First-principles data

r2SCAN ΔSCF on r2SCAN+rVV10 geometries gives a surface Si atom (bonded to 3 Si, and to C of the adsorbate; 0.4 Å below the adsorbate-free surface's top heavy atom) beside intact adsorbed Co(CO)3(NO) on bare (100)-oriented silicon surface with asymmetric dimers in a primitive (2×2) pattern (adsorbed at an areal density of 0.85/nm²) (remark: its lab check passed, but had no case like this) a core-level Si 2p3/2 binding energy (from the vacuum level of the adsorbate-free surface, calibrated to one measured line) of 104.58 eV, a core-level Si 2p3/2 binding-energy shift (relative to the substrate's own line) of 0.33 eV, an initial-state part of the Si 2p3/2 shift (relative to the substrate's own line) of 0.33 eV and a final-state (screening) part of the Si 2p3/2 shift (relative to the substrate's own line) of 0.00 eV.
r2SCAN ΔSCF on r2SCAN+rVV10 geometries predicts that a surface Si atom (bonded to 3 Co and 3 Si, and to C of the adsorbate; level with the adsorbate-free surface's top heavy atom; one of 2 alike) beside reacted AlMe3 (split into CH3Al (on Co and Si) and 2 × CH3 (on Si)) on CoSi2(111) (bare, Si-Co-Si termination) (adsorbed at an areal density of 0.91/nm²) (remark: its lab check passed, but had no case like this; other products may be lower) has a core-level Si 2p3/2 binding energy (from the Fermi level, calibrated to one measured line) of 99.11 eV, a core-level Si 2p3/2 binding-energy shift (relative to the substrate's own line) of -0.28 eV, an initial-state part of the Si 2p3/2 shift (relative to the substrate's own line) of -0.31 eV and a final-state (screening) part of the Si 2p3/2 shift (relative to the substrate's own line) of 0.03 eV.
PBEsol ΔSCF on r2SCAN+rVV10 geometries gives a Si atom (in Cl2Si; bonded to 2 Cl, and to 2 N of the surface) of the adsorbed product of the step N-H* + N-SiCl3* → (N)2SiCl2* + HCl (earlier: SiCl4 binds at N-H and loses Cl as HCl) on β-Si3N4(0001) with 6.0 NH2 and 6.0 NH per nm² (coverage 0.67 per nm²) (remark: its lab check passed, but had no case like this; the product may have lower forms) a core-level Si 2p3/2 binding energy (from the vacuum level of the adsorbate-free surface, calibrated to one measured line) of 106.22 eV and a core-level Si 2p3/2 binding-energy shift (relative to the substrate's own line) of 1.67 eV.
HSE06 ΔSCF on r2SCAN+rVV10 geometries predicts that a surface Si atom (bonded to 3 O, and to O of the adsorbate; 1.0 Å below the adsorbate-free surface's top heavy atom) beside reacted EtCOOH (split into C3H5O2 (on Si) and H (on O)) on dried non-crystalline SiO2 with strained, surface-exposed Si and free OH at an areal density of 1.4 nm⁻² (adsorbed at an areal density of 0.69/nm²) (remark: its lab check passed, but had no case like this; one small patch, and a learned potential made the glass; the surface is metastable, as it has a lower form; other products may be lower) has a core-level Si 2p3/2 binding energy (from the vacuum level of the adsorbate-free surface, calibrated to one measured line) of 109.61 eV and a core-level Si 2p3/2 binding-energy shift (relative to the substrate's own line) of 0.76 eV.
r2SCAN ΔSCF on r2SCAN+rVV10 geometries predicts that a Si atom (bonded to 3 C and Cl) of intact adsorbed SiMe3Cl on pristine monoclinic ZrO2(-111) (adsorbed at an areal density of 0.75/nm²) (remark: its lab check passed, but had no case like this; at best metastable, as a reacted form is lower) has a core-level Si 2p3/2 binding energy (from the vacuum level of the adsorbate-free surface, calibrated to one measured line) of 106.77 eV.
PBEsol ΔSCF on r2SCAN+rVV10 geometries gives a Si atom (bonded to 2 H and 2 Cl, and to O of the surface) of intact adsorbed SiH2Cl2 on hydroxylated α-Al2O3(0001), with 15.3 bridging OH per nm² (coverage 0.73 per nm²) (remark: its lab check passed, but had no case like this; a bond of the surface opens) a core-level Si 2p3/2 binding energy (from the vacuum level of the adsorbate-free surface, calibrated to one measured line) of 106.19 eV.
HSE06 ΔSCF on r2SCAN+rVV10 geometries predicts that a surface Si atom (bonded to O and 2 C, and to F of the adsorbate; 1.4 Å below the adsorbate-free surface's top heavy atom) beside reacted F2 (split into F (on Si) and HF (with H from the slab, with no bond to the surface)) on 4H-SiC(0001), with one OH on each top Si atom (coverage 1.02 per nm²) (remark: an idealized termination; other products may be lower) has a core-level Si 2p3/2 binding energy (from the vacuum level of the adsorbate-free surface, calibrated to one measured line) of 106.40 eV and a core-level Si 2p3/2 binding-energy shift (relative to the substrate's own line) of 0.93 eV.
PBEsol ΔSCF on r2SCAN+rVV10 geometries predicts that a Si atom (in C3H9Si; bonded to 3 C, and to O of the surface) of reacted SiMe3Cl (split into C3H9Si (on O) and Cl (on Hf)) on pristine monoclinic HfO2(001) (adsorbed at an areal density of 0.95/nm²) (remark: its lab check passed, but had no case like this; the surface is metastable, as it has a lower form; other products may be lower) has a core-level Si 2p3/2 binding energy (from the vacuum level of the adsorbate-free surface, calibrated to one measured line) of 106.14 eV.
HSE06 ΔSCF on r2SCAN+rVV10 geometries gives a surface Si atom (bonded to H and 3 Ge; level with the surface's top heavy atom) of Si0.5Ge0.5(100)-(2×1), with one H on each dimer atom (remark: one random arrangement of the alloy) a core-level Si 2p3/2 binding energy (from the vacuum level, calibrated to one measured line) of 104.20 eV and a core-level Si 2p3/2 binding-energy shift (relative to the substrate's own line) of 0.20 eV.
PBEsol ΔSCF on r2SCAN+rVV10 geometries predicts that a surface Si atom (bonded to H, 4 Ni and Si; 0.1 Å above the adsorbate-free surface's top heavy atom) beside reacted SiH3 (split into SiH2 (on Ni and Si) and H (on Si)) on bare NiSi(010), in the setting Pnma, whose b is the shortest axis (coverage 0.89 per nm²) (remark: its lab check passed, but had no case like this; the thin slab distorts; the surface is metastable, as it has a lower form; other products may be lower) has a core-level Si 2p3/2 binding energy (from the Fermi level, calibrated to one measured line) of 99.29 eV and a core-level Si 2p3/2 binding-energy shift (relative to the substrate's own line) of -0.48 eV.
HSE06 ΔSCF on r2SCAN+rVV10 geometries predicts that a Si atom (bonded to 3 Cl and Si, and to 2 O of the surface) of intact adsorbed Si2Cl6 on amorphous InGaZnO4 with 6.9 OH groups/nm² (adsorbed at an areal density of 0.86/nm²) (remark: its lab check passed, but had no case like this; one small patch, and a learned potential made the glass; the surface is metastable, as it has a lower form; at best metastable, as a reacted form is lower; a bond of the surface opens) has a core-level Si 2p3/2 binding energy (from the vacuum level of the adsorbate-free surface, calibrated to one measured line) of 107.59 eV.
PBEsol ΔSCF on r2SCAN+rVV10 geometries gives a surface Si atom (bonded to 2 Si and 4 Ti, and to Ga of the adsorbate; 0.1 Å below the adsorbate-free surface's top heavy atom) beside intact adsorbed GaMe3 on bare C54-TiSi2(001) (coverage 0.64 per nm²) (remark: its lab check passed, but had no case like this; the thin slab distorts; the surface is metastable, as it has a lower form; at best metastable, as a reacted form is lower) a core-level Si 2p3/2 binding energy (from the Fermi level, calibrated to one measured line) of 99.15 eV and a core-level Si 2p3/2 binding-energy shift (relative to the substrate's own line) of -0.01 eV.